{"formula": "TaSiC2", "sg": "P3m1", "case": "neutral Si-on-Ta antisite (Si_Ta) (site 1 of 3), 36-site supercell, all Δμ = 0 relative to the elemental phases", "xc": "DFT (PBEsol)", "defect formation energy [eV]": 0.5}
{"formula": "Ag2CeYSe4", "sg": "C2/m", "case": "neutral Se vacancy (next to 3 Ag, 1 Ce and 2 Y), 32-atom cell, from the pure elements", "xc": "DFT (PBEsol)", "defect formation energy [eV]": 2.0}
{"formula": "C54 TiSi2", "case": "neutral Si-site vacancy (V_Si), Si-rich limit, 36-atom supercell", "xc": "SevenNet-0 (machine-learned potential)", "defect formation energy [eV]": 1.1}
{"formula": "Ga5As4Sb", "sg": "Cm", "case": "neutral As-site vacancy (V_As) (site 4 of 4), 30-site supercell, all Δμ = 0 relative to the elemental phases", "xc": "WC", "remark": "doubtful: it includes the strain energy of another functional's geometry", "defect formation energy [eV]": 2.7}
{"formula": "FeCoB", "sg": "Fmmm", "case": "neutral Co-on-Fe antisite, 36-atom cell, from the pure elements", "xc": "DFT (PBEsol)", "defect formation energy [eV]": 0.1}
{"formula": "GaAl5P3As3", "sg": "P3m1", "case": "neutral P self-interstitial (P_i), 48-site supercell, all Δμ = 0 relative to the elemental phases", "xc": "DFT (PBEsol)", "remark": "doubtful: it includes the strain energy of another functional's geometry", "defect formation energy [eV]": 3.1}
{"formula": "In2Al2PAs3", "sg": "R3m", "case": "neutral As vacancy (next to 1 Al and 3 In), 32-atom cell, from the pure elements", "xc": "PET-OMat-S (machine-learned potential)", "defect formation energy [eV]": 2.2}
{"formula": "YSc2Al2N5", "sg": "C2/m", "case": "neutral H interstitial (H_i), 30-site supercell, all Δμ = 0 relative to the elemental phases", "xc": "DFT (PBE)", "defect formation energy [eV]": 2.3}
{"formula": "Ge2SSe", "sg": "Pmn21", "case": "neutral Se-on-S antisite, under +2.4% of biaxial strain in the (010) plane (on the ordered crystal's own axes), 32-atom cell, from the pure elements", "xc": "rev-vdW-DF2", "defect formation energy [eV]": 0.2}
{"formula": "InGaAs2", "sg": "P1", "case": "neutral In-on-Ga antisite (In_Ga) (site 1 of 3), 24-site supercell, all Δμ = 0 relative to the elemental phases", "xc": "PBE+D3(BJ)", "remark": "doubtful: it includes the strain energy of another functional's geometry", "defect formation energy [eV]": 0.4}
{"formula": "Sn2S3Se", "sg": "P-1", "case": "neutral S self-interstitial (S_i), 24-site supercell, all Δμ = 0 relative to the elemental phases", "xc": "PBE+D3(BJ)", "defect formation energy [eV]": 1.3}
{"formula": "CrFeCoSi", "sg": "F-43m", "case": "neutral Cr-site vacancy (V_Cr), 32-site supercell, all Δμ = 0 relative to the elemental phases", "xc": "DFT (PBE)", "remark": "doubtful", "defect formation energy [eV]": 0.0}